Calculations on In4AlP3As2 (Imm2, No. 44) with DFT-PBEsol yield a me* of 0.05 m0.
Calculations on BaCeMn2O6 (P4/mmm) with DFT-PBEsol yield an average volume per atom of 11.5 Å^3/atom.